Simulation summary

| crystal | space group | case | theory | result |
|---|---|---|---|---|
| rock-salt MgS | - | - | r2SCAN meta-GGA | computed Kane energy of the transition across the least direct gap 15.66 eV |
| Sb2S3 | Pnma | - | perturbation theory (r2SCAN) | electronic permittivity, as AMSET was given it 11.2 |
| zirconium iron nitride (Zr₄FeN₂) | Cmcm | (010) slab | r2SCAN meta-GGA | surface energy 2.18 J/m² |
| Cd₄Se₃S | Pmn2₁ | - | r2SCAN meta-GGA | volume 27.9 Å³ per atom |
| scandium copper aluminum silicide (Sc₃CuAl₃Si₂) | P6̄2m | (213̄0) slab | r2SCAN meta-GGA | surface energy 1.45 J/m² |
| K₂Fe₂O(BO₃)₂ | P321 | - | r2SCAN+U, with HSE06's ε∞ | highest vibration at Γ, with the longitudinal shift 1359 cm⁻¹; largest principal refractive index 1.70 |
| Zr₃Co₄Ge₂Si₂ | Immm | - | r2SCAN meta-GGA | shear modulus 110 GPa; Young's modulus 268 GPa |
| Y3Zr2N4 | P-3m1 | (01-14) surface | GGA-PBEsol | work function 2.48 eV |
| calcium germanide (Ca₅Ge₃) | I4/mcm | wavelength: 225, thickness: 10 | r2SCAN meta-GGA | share of sunlight that a flat surface absorbs 57 %; transmittance of daylight through a film 10 nm thick 22 %; width of the hyperbolic range of photon energy 0.00 eV; contrast of the reflectance between polarisations at 225 nm 1 points |
| Th2SiS | I41/amd | - | Eliashberg theory (on r2SCAN's linear response, with PBEsol's spin-orbit correction) | Sommerfeld coefficient γ in r2SCAN, with any correction for spin-orbit coupling 8.23 mJ/(mol K²); superconducting temperature by anisotropic Eliashberg theory in r2SCAN, with any correction for spin-orbit coupling 0.2 K; electron-phonon coupling λ 0.38; superconducting temperature by isotropic Eliashberg theory 0.0 K; product of λ and the phonons' mean square energy in r2SCAN, with any correction for spin-orbit coupling 151 meV²; logarithmic mean energy of the phonons that couple in r2SCAN, with any correction for spin-orbit coupling 14.2 meV |
| Ba₂Sr₃Pd intermetallic | Cmcm | - | GGA-PBEsol | volume 44.6 Å³ per atom |
| Na2MgSiO4 | Pc | - | Boltzmann equation in r2SCAN | share of the lattice thermal conductivity that is tunnelling between modes at 300 K by the Boltzmann equation in r2SCAN 8.29 %; ratio of the lattice thermal conductivity in r2SCAN at 300 K in the best direction to that in the worst 1.48; lattice thermal conductivity in r2SCAN at 300 K in the worst direction 5.01 W/(m K); mean width of the phonons, as a share of their frequency, in r2SCAN at 300 K 2.2 %; mean lattice thermal conductivity at 300 K by the Boltzmann equation in r2SCAN 6.06 W/(m K) |
| In₂GeSe | I4̄2d | - | r2SCAN meta-GGA | volume 29.6 Å³ per atom |
| cesium mercury bromide (CsHg₂Br₄) | P1 | wavelength: 200, thickness: 2000, diameter: 80, bias: 5, gap: HSE06, bands: semilocal | HSE06, with r2SCAN's spin-orbit correction | computed band gap in the photodiode 2.92 eV |
| Ca4RhIn | C2/c | (130) surface | r2SCAN meta-GGA | work function 2.95 eV |
| magnesium mercury telluride (Mg₃HgTe₄) | P4̄3m | - | r2SCAN with spin-orbit coupling | valley splitting of the valence edge in r2SCAN 0.000 meV |